Computed values

| formula | symmetry | functional | result |
|---|---|---|---|
| Ti12MoSn3 | Pmmm | r²SCAN | mean Ti Bader volume 14.1 Å^3; mean Mo Bader volume 28.0 Å^3; mean Sn Bader volume 28.9 Å^3 |
| Rb2TeOF4 | Cmcm | r²SCAN | mean Rb Bader volume 25.7 Å^3; mean Te Bader volume 18.4 Å^3; mean O Bader volume 18.2 Å^3; mean F Bader volume 16.4 Å^3 |